{"formula": "C-type scandium oxide", "case": "Liᵢ, at the energy minimum of the migration path", "xc": "DFT-PBEsol", "remark": "a rival form or path lies close; not checked against measurements", "lowest principal value of the force dipole tensor at defect charge q = +1, Fermi level at the top of the valence band (positive when it dilates the crystal) [eV]": 3.9, "median eigenvalue of Pij for q = +1 and EF = Ev (positive = lattice expansion) [eV]": 5.0, "largest eigenvalue of the defect force-dipole tensor at charge +1, with the Fermi level at the valence band edge (positive when the defect expands the lattice) [eV]": 7.0}